DFT results

bare molybdenum (110) substrate, band of the antisymmetric deformation of CH3 bonded to three Mo (mixed with the umbrella of CH3 bonded to three Mo; the lower in wavenumber of 2 such; one mode per cell) at the reacting site before the step Me* → CH2* + H* (earlier: Me is adsorbed alone), supercell cross-section 1.1 nm² by rev-vdW-DF2 (remark: such values missed their lab check in r2SCAN+rVV10) -> band position (harmonic approximation) 1256 cm^-1